Calculations on an O atom (bonded to 2 Ga and 2 Zn; 2.96 Å from the defect) at interstitial H (charge -1; as H on metal; nearest metals In at 1.7 Å, Ga at 2.7 Å, Zn at 3.0 Å, Zn at 3.3 Å and Ga at 3.5 Å) in low-density amorphous InGaZnO₄ (5.24 g/cm³) with HSE06 on r2SCAN geometries (remark: such values missed their lab check; a learned potential made the glass; usually not the lowest form at this charge) yield a ¹⁷O quadrupole coupling constant (C_Q) of -2.91 MHz.